When N* on clean AlN(10$\bar{1}$0) (coverage 1.08 per nm²) is calculated with r²SCAN+rVV10 (remark: not checked against measurements), the E$_{ad}$ (negative values indicate attraction to the surface) is -2.55 eV and the adsorption energy relative to ½ N$_2$ is 2.24 eV.
We ran rev-vdW-DF2//r²SCAN+rVV10 on SiHCl3 adsorbed on bare monoclinic ZrO2(-111) (coverage 0.75 per nm², intact) (remark: not checked against measurements; at best metastable, as a reacted form is lower in r2SCAN+rVV10) and found that its E$_{ad}$ (negative values indicate attraction to the surface) is -1.22 eV.